DFT results

Task: estimate the r2SCAN+rVV10 result for Ba3BiO (Pm-3m).
Answer: principal component of the electric field gradient at the barium site -16.6 ×10²¹ V/m², η of the EFG at Ba 0.00, magnitude of the Ba quadrupole coupling constant 95.0 MHz, maximum barium nuclear quadrupole resonance (NQR) frequency 47.5 MHz, principal component of the electric field gradient at the bismuth site 0.00 ×10²¹ V/m² and principal component of the electric field gradient at the oxygen site 0.00 ×10²¹ V/m²

Task: estimate the r2SCAN result for RbAs2F7 (P1).
Answer: principal component of the electric field gradient at the rubidium site -2.53 ×10²¹ V/m², η of the EFG at Rb 0.69, magnitude of the Rb quadrupole coupling constant 8.17 MHz and maximum rubidium nuclear quadrupole resonance (NQR) frequency 4.40 MHz

Q: What does r2SCAN give for EuYSi2O7 (C2)?
A: The principal component of the electric field gradient at the yttrium site is 9.19 ×10²¹ V/m², the η of the EFG at Y is 0.48, the principal component of the electric field gradient at the silicon site is 2.08 ×10²¹ V/m² and the η of the EFG at Si is 0.24.

Q: What does r2SCAN give for Y10Sn3Sb3 (P-62m)?
A: The principal component of the electric field gradient at the tin site is 9.87 ×10²¹ V/m², the η of the EFG at Sn is 0.09, the principal component of the electric field gradient at the antimony site is 8.32 ×10²¹ V/m², the η of the EFG at Sb is 0.07, the magnitude of the Sb quadrupole coupling constant is 109 MHz and the maximum antimony nuclear quadrupole resonance (NQR) frequency is 32.8 MHz.

Task: estimate the r2SCAN+rVV10 result for Ca8As5Br (I-4).
Answer: principal component of the electric field gradient at the bromine site 0.32 ×10²¹ V/m², η of the EFG at Br 0.00, magnitude of the Br quadrupole coupling constant 2.37 MHz and maximum bromine nuclear quadrupole resonance (NQR) frequency 1.18 MHz

Task: estimate the r2SCAN result for Fr4RbHg3F12 (Im-3m).
Answer: principal component of the electric field gradient at the francium site 10.4 ×10²¹ V/m², η of the EFG at Fr 0.00 and principal component of the electric field gradient at the rubidium site 0.00 ×10²¹ V/m²

Q: What does r2SCAN give for Cs2Li3GaO4 (Ibam)?
A: The principal component of the electric field gradient at the cesium site is -4.65 ×10²¹ V/m², the η of the EFG at Cs is 0.13, the magnitude of the Cs quadrupole coupling constant is 0.386 MHz, the maximum cesium nuclear quadrupole resonance (NQR) frequency is 0.083 MHz, the principal component of the electric field gradient at the gallium site is 7.28 ×10²¹ V/m² and the η of the EFG at Ga is 0.01.

Q: What does r2SCAN give for Rh2RuO6 (P4_2/mnm)?
A: The principal component of the electric field gradient at the rhodium site is -4.30 ×10²¹ V/m², the η of the EFG at Rh is 0.39, the principal component of the electric field gradient at the ruthenium site is 15.6 ×10²¹ V/m², the η of the EFG at Ru is 0.97, the magnitude of the Ru quadrupole coupling constant is 174 MHz and the maximum ruthenium nuclear quadrupole resonance (NQR) frequency is 46.1 MHz.

Task: estimate the r2SCAN result for Ca2Ir3AuGe4 (P-4m2).
Answer: principal component of the electric field gradient at the calcium site 1.44 ×10²¹ V/m², η of the EFG at Ca 0.34, magnitude of the Ca quadrupole coupling constant 1.42 MHz and maximum calcium nuclear quadrupole resonance (NQR) frequency 0.300 MHz

Task: estimate the r2SCAN result for MnIrPd6 (Fm-3m).
Answer: principal component of the electric field gradient at the manganese site -0.14 ×10²¹ V/m², η of the EFG at Mn 0.00, magnitude of the Mn quadrupole coupling constant 1.08 MHz, maximum manganese nuclear quadrupole resonance (NQR) frequency 0.324 MHz, principal component of the electric field gradient at the palladium site -2.56 ×10²¹ V/m² and η of the EFG at Pd 0.53

Task: estimate the r2SCAN result for La2Ru3 (Cmce).
Answer: principal component of the electric field gradient at the lanthanum site 8.56 ×10²¹ V/m², η of the EFG at La 0.71, magnitude of the La quadrupole coupling constant 42.7 MHz and maximum lanthanum nuclear quadrupole resonance (NQR) frequency 8.66 MHz

Q: What does r2SCAN give for BaTa5O8 (P4/m)?
A: The principal component of the electric field gradient at the barium site is 6.22 ×10²¹ V/m², the η of the EFG at Ba is 0.00, the magnitude of the Ba quadrupole coupling constant is 35.5 MHz and the maximum barium nuclear quadrupole resonance (NQR) frequency is 17.8 MHz.

Q: What does r2SCAN give for Zr2TiRh4As4 (Pm)?
A: The principal component of the electric field gradient at the titanium site is -2.27 ×10²¹ V/m², the η of the EFG at Ti is 0.37, the magnitude of the Ti quadrupole coupling constant is 13.6 MHz and the maximum titanium nuclear quadrupole resonance (NQR) frequency is 2.87 MHz.

Task: estimate the r2SCAN result for Ba2CuSbO6 (I4/mmm).
Answer: principal component of the electric field gradient at the barium site 1.37 ×10²¹ V/m², η of the EFG at Ba 0.00, magnitude of the Ba quadrupole coupling constant 7.80 MHz, maximum barium nuclear quadrupole resonance (NQR) frequency 3.90 MHz, principal component of the electric field gradient at the copper site -17.8 ×10²¹ V/m² and η of the EFG at Cu 0.00

Q: What does r2SCAN give for orthorhombic perovskite LaTmO3?
A: The principal component of the electric field gradient at the lanthanum site is -15.1 ×10²¹ V/m², the η of the EFG at La is 0.45, the magnitude of the La quadrupole coupling constant is 75.0 MHz and the maximum lanthanum nuclear quadrupole resonance (NQR) frequency is 15.7 MHz.

Task: estimate the r2SCAN+rVV10 result for C11H8F7N2O3PS (Pc).
Answer: principal component of the electric field gradient at the phosphorus site -5.41 ×10²¹ V/m², η of the EFG at P 0.10, principal component of the electric field gradient at the sulfur site 2.90 ×10²¹ V/m², η of the EFG at S 0.21, magnitude of the S quadrupole coupling constant 4.86 MHz and maximum sulfur nuclear quadrupole resonance (NQR) frequency 2.45 MHz

Task: estimate the r2SCAN result for K2SiN2 (Ibam).
Answer: principal component of the electric field gradient at the potassium site -3.78 ×10²¹ V/m², η of the EFG at K 0.11, magnitude of the K quadrupole coupling constant 5.50 MHz, maximum potassium nuclear quadrupole resonance (NQR) frequency 2.76 MHz, principal component of the electric field gradient at the silicon site -2.03 ×10²¹ V/m² and η of the EFG at Si 0.43

Q: What does r2SCAN give for Nb6FeSn2 (P-62m)?
A: The principal component of the electric field gradient at the iron site is 3.34 ×10²¹ V/m², the η of the EFG at Fe is 0.00, the principal component of the electric field gradient at the tin site is 11.0 ×10²¹ V/m² and the η of the EFG at Sn is 0.00.

Task: estimate the r2SCAN result for Ca2NiIn2 (C2/m).
Answer: principal component of the electric field gradient at the nickel site 0.62 ×10²¹ V/m², η of the EFG at Ni 0.55, magnitude of the Ni quadrupole coupling constant 2.43 MHz and maximum nickel nuclear quadrupole resonance (NQR) frequency 1.28 MHz

Q: What does r2SCAN give for Cu2ZrTeSeS (C2/m)?
A: The principal component of the electric field gradient at the selenium site is 11.1 ×10²¹ V/m², the η of the EFG at Se is 0.51, the principal component of the electric field gradient at the sulfur site is -5.32 ×10²¹ V/m², the η of the EFG at S is 0.57, the magnitude of the S quadrupole coupling constant is 8.93 MHz and the maximum sulfur nuclear quadrupole resonance (NQR) frequency is 4.70 MHz.

Q: What does r2SCAN give for CaPdSn (Pnma)?
A: The principal component of the electric field gradient at the calcium site is 1.02 ×10²¹ V/m², the η of the EFG at Ca is 0.40, the magnitude of the Ca quadrupole coupling constant is 1.01 MHz, the maximum calcium nuclear quadrupole resonance (NQR) frequency is 0.212 MHz, the principal component of the electric field gradient at the palladium site is 7.39 ×10²¹ V/m² and the η of the EFG at Pd is 0.29.

Task: estimate the r2SCAN result for K2LiGaAs2 (Cmce).
Answer: principal component of the electric field gradient at the lithium site 0.049 ×10²¹ V/m², η of the EFG at Li 0.11, magnitude of the Li quadrupole coupling constant 0.047 MHz, maximum lithium nuclear quadrupole resonance (NQR) frequency 0.024 MHz, principal component of the electric field gradient at the gallium site 0.62 ×10²¹ V/m² and η of the EFG at Ga 0.97

Q: What does r2SCAN give for Ba4SrInGa5 (P-6m2)?
A: The principal component of the electric field gradient at the strontium site is 1.97 ×10²¹ V/m², the η of the EFG at Sr is 0.00, the magnitude of the Sr quadrupole coupling constant is 14.5 MHz, the maximum strontium nuclear quadrupole resonance (NQR) frequency is 2.42 MHz, the principal component of the electric field gradient at the indium site is 2.74 ×10²¹ V/m² and the η of the EFG at In is 0.00.

Task: estimate the r2SCAN+rVV10 result for RbTlRuBr6 (P312).
Answer: principal component of the electric field gradient at the rubidium site -2.72 ×10²¹ V/m², η of the EFG at Rb 0.00, magnitude of the Rb quadrupole coupling constant 8.79 MHz, maximum rubidium nuclear quadrupole resonance (NQR) frequency 4.40 MHz, principal component of the electric field gradient at the thallium site 9.52 ×10²¹ V/m² and η of the EFG at Tl 0.00